Computed values

GFN1-xTB (tight binding) predicts that InGa2P3 (space group Imm2) (+1% biaxial strain in the (001) plane) has a strain-induced change in total energy of 1.440 meV per atom and an average in-plane stress (tensile positive) of 0.993 GPa.
Stillinger-Weber (force field) predicts that Cd1 Hg1 S1 Te1 (space group P3m1, No. 156) (ε_[11-20] = -0.75%, uniaxial) has a strain-induced change in total energy of 0.260 meV per atom and a uniaxial normal stress (compression negative) of -0.376 GPa.
DFT (PBE) gives Ga1 In1 S3 (space group R3c, No. 161) (strained +4.5% in shear between [11-20] and [1-100]) a strain-induced change in total energy of 2.875 meV per atom and a shear stress of 0.975 GPa.
DFT (PBEsol) gives Al1 F4 Tl1 (space group P4/mmm, No. 123) (+3% strain along [001], no Poisson relaxation) a strain-induced change in total energy of 2.251 meV per atom and a uniaxial normal stress (compression negative) of 2.353 GPa.